Calculated properties

Within rev-vdW-DF2, the band of the antisymmetric C-H stretch of CH3 bonded to Si (6 modes per cell) at the reacting site before the step O-SiMe3* + ZnEt2 → O-ZnEt* + SiMe3Et (earlier: SiMe3(NMe2) binds at O-H and loses NMe2 as HNMe2) on α-cristobalite SiO2(101) slab bearing 4.9 single silanols (≡Si-OH) per square nanometer of surface (1.6 nm² cell) is found to have a mean bond distance of the stretching bonds of 1.103 angstrom.